Calculated properties

With r2SCAN on HSE06 geometries, we obtain for a Tc substitutional on Ga in wurtzite GaN (space group P6_3mc) (charge +1, spin 1/2, about Cs symmetry, nucleus: Tc with 4 N at 1.92 to 2.01 Å, part of the defect and with the most spin) (remark: transition-metal guests' couplings missed their lab check; the orbital term is left out, and may be large) an isotropic ⁹⁹Tc hyperfine coupling a of -243 MHz and a technetium-99 anisotropic hyperfine coupling b (A∥ = a + 2b) of 108 MHz.